First-principles data

crystal; method; remark; ΔG_ads (harmonic approximation, 200 °C, 10 Pa) [eV]; ΔG_ads (harmonic approximation, 300 °C, 10 Pa) [eV]; ΔG_ads (harmonic approximation, 400 °C, 10 Pa) [eV]
SiF4(ads) on Ru(0001); rev-vdW-DF2; this method missed its lab check on binding energies; 0.86; 1.06; 1.27
CH3CN(ads) on Mo(110); optB88-vdW//rev-vdW-DF2; the same calculation in rev-vdW-DF2 missed its lab check on binding energies; -1.83; -1.56; -1.30
adsorbed HBr on Al-terminated Al3Ta(110); r2SCAN+rVV10//rev-vdW-DF2; the same calculation in rev-vdW-DF2 missed its lab check on binding energies; 0.68; 0.88; 1.07
CH3CH2CH3 adsorbed on Ir(211); rev-vdW-DF2; this method missed its lab check on binding energies; 0.54; 0.77; 0.99